First-principles data

## barium metavanadate (BaV2O6) in P21/c
optPBE-vdW results
remark: doubtful: it includes the strain energy of another functional's geometry
ΔEf: -2.83 eV per atom
lab value: BaV2O6 (C222): formation enthalpy = -2282 kJ/mol (298 K)